double perovskite Ba₂MgWO₆ (Fm3̄m, No. 225), gap: HSE06, wavelength: 193, period: 100, width: 30, height: 150
functional: Meep, on r2SCAN with the gap of HSE06
wire-grid extinction ratio at 193 nm: 25.0 dB
wire-grid transmittance at 193 nm: 28 %

Li₂SnSe₂Cl₂ (R3̄m, No. 166)
functional: Meep, on r2SCAN with the gap of HSE06
wire-grid extinction ratio at 193 nm: 31.4 dB
wire-grid transmittance at 193 nm: 28 %

HfSnO₃ (R3̄, No. 148)
functional: Meep, on r2SCAN with the gap of HSE06
wire-grid extinction ratio at 193 nm: 30.3 dB
wire-grid transmittance at 193 nm: 31 %

Cu2VTe2 (P-3m1)
functional: Meep, on r2SCAN with the gap of HSE06
wire-grid extinction ratio at 193 nm: 31.4 dB
wire-grid transmittance at 193 nm: 26 %